Simulation summary

When an isolated slab with 6 metal-atom layers built from bulk antipolar Pbca HfO2 in the (010) orientation (indexing cell 10.0 × 5.2 × 5.0 Å, biaxial strain: +1.5%, adsorbates: none) is calculated with r2SCAN on r2SCAN+rVV10 geometries (remark: not checked against measurements; it may have no barrier to the lower form; only metastable), the surface energy σ (mean of both faces, relative to the equally strained crystal) is 1.77 J m-2, the energy relative to the unstrained bulk monoclinic (P21/c) phase is 535.0 meV per cation and the absolute value of the vacuum-level discontinuity across the film is 0.00 eV.

We ran one-shot HSE06 on r2SCAN+rVV10 orbitals and geometries on a free-standing (100) film of 6 cation layers cut from non-polar orthorhombic (Pbcn) Hf0.5Zr0.5O2 (indexed on a 4.9 × 5.7 × 5.2 Å cell, Hf and Zr in alternate planes, with 1 × (O replaced by 2 F) on each face per 30 Å² cell) (remark: not checked against measurements) and found that its surface energy σ (mean of both faces, relative to the crystal and free HF and H2O at 0 K) is 0.41 J m-2, its ΔE vs. bulk m-phase (P21/c) and free HF and H2O at 0 K is 209.0 meV per cation and its energy of the parent bulk crystal relative to the bulk monoclinic (P21/c) phase is 82.2 meV per cation.